* RuPtP [F$\bar{4}$3m], (110) slab, 3.9 Å film: rMGGAC density of states within about 0.2 eV of the Fermi level 1.125 states/eV per atom
* YIrSn [Pnma], (001) surface, 11.9 Å film: r²SCAN density of states within about 0.2 eV of the Fermi level 0.628 states/eV per atom
* HfRu$_2$Si$_2$ [I4/mmm], (100) slab, 8.1 Å film: PBEsol density of states within about 0.2 eV of the Fermi level 0.566 states/eV per atom
* Eu$_2$O$_2$S [P$\bar{3}$m1], (11$\bar{2}$0) slab, 7.7 Å film: PBEsol density of states within about 0.2 eV of the Fermi level 1.756 states/eV per atom, spin polarisation near the Fermi level 100 %